* the gas-phase abstraction In(CH3)3 + CH3 → In(CH2)(CH3)2 + CH4: PW6B95-D3(BJ)//ωB97X-D3(BJ) (remark: the same calculation in ωB97M-V missed its lab check on activation energies) activation enthalpy at 298 K (from separated reactants, doublet path) 39.5 kJ/mol
* gas-phase reaction SiI3CH2CHCH2 → SiI2CHCHCH2 + HI: ωB97M-V//PBE0-D3(BJ) (remark: this method missed its lab check on main-group barriers) activation enthalpy at 298 K (one step) 301.5 kJ/mol
* the gas-phase reaction Ru(C2H5)Cp(CO) + SiH3NHSiH3 → RuH(N(SiH3)2)(C2H5)Cp(CO), second reactant: a molecular model of an imide bridge; surface modeled: silicon nitride: PBE0-D3(BJ)//ωB97X-D3(BJ) (remark: not checked against measurements) activation enthalpy at 298 K (from separated reactants, singlet path) 60.1 kJ/mol
* gas-phase reaction Cu(hfac)(vtms) + H2 → CuH(vtms) + Hhfac, hfac: hexafluoroacetylacetonato, vtms: vinyltrimethylsilane: ωB97M-V (remark: not checked against measurements; the saddle lies below the separated products; oxidative addition wasn't searched) activation enthalpy at 298 K (one step, from separated reactants) 119.7 kJ/mol, Gibbs energy of activation at 298 K and 1 bar (one step, from separated reactants) 153 kJ/mol, Gibbs energy of activation at 500 K and 1 bar (one step, from separated reactants) 177 kJ/mol, Gibbs energy of activation at 700 K and 1 bar (one step, from separated reactants) 202 kJ/mol, activation entropy at 298 K and 1 bar (one step, from separated reactants) -112 J/(mol K)
* gas-phase reaction Hf(NHiPr)(NMe2)3 → HfH(NMe2)3 + HN=CMe2: ωB97M-V//PBE0-D3(BJ) (remark: not checked against measurements; the saddle lies below the separated products) activation enthalpy at 298 K (one step) 143.1 kJ/mol, Gibbs energy of activation at 298 K and 1 bar (one step) 149 kJ/mol, Gibbs energy of activation at 500 K and 1 bar (one step) 151 kJ/mol, Gibbs energy of activation at 700 K and 1 bar (one step) 152 kJ/mol
* gas-phase reaction MoOF4 + Si(OH)(CH3)(OSiH3)2 → Mo(OSi(CH3)(OSiH3)2)(OH)F4, second reactant: a molecular model of a silanol beside a methyl; surface modeled: a low-k organosilicate: PBE0-D3(BJ)//ωB97X-D3(BJ) (remark: not checked against measurements) activation enthalpy at 298 K (from separated reactants, singlet path) 74.9 kJ/mol
* gas-phase reaction MoO2Br2 + SiCl(OSiH3)3 → MoO2BrCl + SiBr(OSiH3)3, second reactant: a molecular model of a chloride; surface modeled: silica: PW6B95-D3(BJ)//ωB97X-D3(BJ) (remark: not checked against measurements) activation enthalpy at 298 K (from separated reactants, singlet path) 94.0 kJ/mol
* gas-phase reaction C6H5NH2 + SiH(OSiH3)3 → H2 + Si(OSiH3)3(NHC6H5), second reactant: a molecular model of a hydride; surface modeled: silica: r²SCAN-D4//ωB97X-D3(BJ) (remark: not checked against measurements) activation enthalpy at 298 K (from separated reactants, singlet path) 134.8 kJ/mol
* homogeneous gas-phase silylation step MoOCl3 + SiH4 → MoO(SiH3)Cl2 + HCl: r²SCAN-D4//ωB97X-D3(BJ) (remark: not checked against measurements) activation enthalpy at 298 K (from separated reactants, doublet path) 96.0 kJ/mol
* gas-phase reaction SiMe2(NMe2)2 + HF → SiMe2F(NMe2) + HNMe2: ωB97M(2)//PBE0-D3(BJ) (remark: not checked against measurements; the barrier from the reactants' complex may be much higher) activation enthalpy at 298 K (one step, from separated reactants) 9.6 kJ/mol
* gas-phase reaction Li(NMe2) → LiH + MeN=CH2: ωB97M(2)//PBE0-D3(BJ) (remark: not checked against measurements; the saddle lies below the separated products) activation enthalpy at 298 K (one step) 91.9 kJ/mol
* the gas-phase reaction Sb(OiPr)3 → Sb(OH)(OiPr)2 + propene: PBE0-D3(BJ) (remark: not checked against measurements) activation enthalpy at 298 K (one step) 236.1 kJ/mol, activation entropy at 298 K and 1 bar (one step) 3 J/(mol K)
* gas-phase reaction Co(Me-amd)2 → CoH(Me-amd) + CH3NC(CH3)NCH2, Me-amd: N,N'-dimethylacetamidinate: optB88-vdW//ωB97M-V (remark: the same calculation in ωB97M-V missed its lab check on main-group barriers; the saddle lies below the separated products; a ground state's spin is unsure; a bond opens before this saddle, over an unknown barrier) activation enthalpy at 298 K (one step) 131.7 kJ/mol
* the gas-phase silylation Ga(CH3)3 + SiHCl3 → Ga(SiCl3)(CH3)2 + CH4: r²SCAN-D4//ωB97X-D3(BJ) (remark: not checked against measurements) activation enthalpy at 298 K (from separated reactants, singlet path) 103.7 kJ/mol
* the gas-phase ligand exchange RuOF4 + Al(CH3)3 → RuO(CH3)F3 + Al(CH3)2F: r²SCAN-D4//ωB97X-D3(BJ) (ωB97X-V for some structures) (remark: not checked against measurements) activation enthalpy at 298 K (from separated reactants, singlet path) -53.6 kJ/mol
* gas-phase reaction CH2CHI → C2H2 + HI: optB88-vdW//PBE0-D3(BJ) (remark: the same calculation in ωB97M-V missed its lab check on main-group barriers) activation enthalpy at 298 K (one step) 232.1 kJ/mol
* gas-phase reaction PtO2 → Pt + O2: ωB97M(2)//PBE0-D3(BJ) (remark: the same calculation in ωB97M-V missed its lab check on main-group barriers; far from the other functionals) activation enthalpy at 298 K (one step) 443.3 kJ/mol
* homogeneous gas reaction in which SiCl4 and BH3 swap ligands to yield SiHCl3 and BH2Cl: CCSD(T)//ωB97X-D3(BJ) (remark: not checked against measurements) activation enthalpy at 298 K (from separated reactants, singlet path) 66.8 kJ/mol
* gas-phase reaction P(OEt)3 → PH(OEt)2 + MeCHO: PBE0-D3(BJ) (remark: not checked against measurements) activation enthalpy at 298 K (one step) 245.4 kJ/mol, activation entropy at 298 K and 1 bar (one step) -16 J/(mol K)
* gas-phase reaction GeMe3(NHiPr) → GeMe3(NH2) + propene: PBE0-D3(BJ) (remark: not checked against measurements) activation enthalpy at 298 K (one step) 260.1 kJ/mol, activation entropy at 298 K and 1 bar (one step) -3 J/(mol K)
* homogeneous gas reaction in which BBr3 and Al(CH3)3 swap ligands to yield BBr2CH3 and Al(CH3)2Br: r²SCAN-D4//ωB97X-D3(BJ) (remark: not checked against measurements) activation enthalpy at 298 K (from separated reactants, singlet path) -1.1 kJ/mol
* gas-phase reaction Zr(tBu)(OMe)3 → ZrH(OMe)3 + Me2C=CH2: PBE0-D3(BJ) (remark: not checked against measurements) activation enthalpy at 298 K (one step) 135.5 kJ/mol, activation entropy at 298 K and 1 bar (one step) -5 J/(mol K)
* gas-phase reaction TaCl4(OiPr) → TaCl4(OH) + propene: ωB97M-V//PBE0-D3(BJ) (remark: not checked against measurements) activation enthalpy at 298 K (one step) 150.7 kJ/mol, Gibbs energy of activation at 298 K and 1 bar (one step) 148 kJ/mol, Gibbs energy of activation at 500 K and 1 bar (one step) 145 kJ/mol, Gibbs energy of activation at 700 K and 1 bar (one step) 142 kJ/mol
* the gas-phase reaction Hf(NEtMe)4 + HF → HfF(NEtMe)3 + HNEtMe: ωB97M(2)//PBE0-D3(BJ) (remark: not checked against measurements; the reactants first form a complex; a lower saddle may have been missed; the barrier from the reactants' complex may be much higher) activation enthalpy at 298 K (one step, from separated reactants) -46.6 kJ/mol
* the gas-phase reaction NbEt5 + H2O → NbEt4(OH) + C2H6: CCSD(T)//PBE0-D3(BJ) (remark: not checked against measurements; the barrier from the reactants' complex may be much higher) activation enthalpy at 298 K (one step, from separated reactants) 23.6 kJ/mol
* gas-phase reaction HF + Si(OCH3)(OSiH3)3 → Si(OH)(OSiH3)3 + CH3F, second reactant: a molecular model of a methoxy group; surface modeled: silica: r²SCAN-D4//ωB97X-D3(BJ) (remark: not checked against measurements) activation enthalpy at 298 K (from separated reactants, singlet path) 224.4 kJ/mol
* the gas-phase reaction ZnHBr → Zn + HBr: ωB97M-V//PBE0-D3(BJ) (remark: not checked against measurements; the program warned about an electronic state) activation enthalpy at 298 K (one step) 283.4 kJ/mol, Gibbs energy of activation at 298 K and 1 bar (one step) 278 kJ/mol, Gibbs energy of activation at 500 K and 1 bar (one step) 274 kJ/mol, Gibbs energy of activation at 700 K and 1 bar (one step) 271 kJ/mol
* the gas-phase reaction Ir(acac)(cod) + H2 → IrH(cod) + Hacac, acac: acetylacetonato, cod: 1,5-cyclooctadiene: CCSD(T)//ωB97M-V (remark: not checked against measurements; the saddle lies below the separated products; oxidative addition wasn't searched) activation enthalpy at 298 K (one step, from separated reactants) 122.3 kJ/mol
* the gas-phase protolysis SiCl4 + CH3OH → SiCl3OCH3 + HCl: ωB97M-V//ωB97X-D3(BJ) (remark: this method missed its lab check on activation energies) activation enthalpy at 298 K (from separated reactants, singlet path) 64.7 kJ/mol
* gas-phase reaction SiMe3(OMe) + NH3 → SiMe3(NH2) + MeOH: PBE0-D3(BJ) (remark: not checked against measurements; the barrier from the reactants' complex may be much higher) activation enthalpy at 298 K (one step, from separated reactants) 132.0 kJ/mol, activation entropy at 298 K and 1 bar (one step, from separated reactants) -157 J/(mol K)
* gas-phase reaction PH2(OMe) → PH3 + HCHO: PBE0-D3(BJ) (remark: not checked against measurements) activation enthalpy at 298 K (one step) 297.0 kJ/mol, activation entropy at 298 K and 1 bar (one step) -7 J/(mol K)
* gas-phase reaction RuCp2 + Si(OH)(NH2)3 → Ru(OSi(NH2)3)Cp + CpH, second reactant: a molecular model of a silanol on nitride; surface modeled: silicon nitride: PW6B95-D3(BJ)//ωB97X-D3(BJ) (remark: not checked against measurements; the saddle lies below the separated products; another of the model's groups binds in the highest saddle, which may lie too low; part of the path wasn't followed, so the barrier may be higher) activation enthalpy at 298 K (from separated reactants, singlet path) 174.9 kJ/mol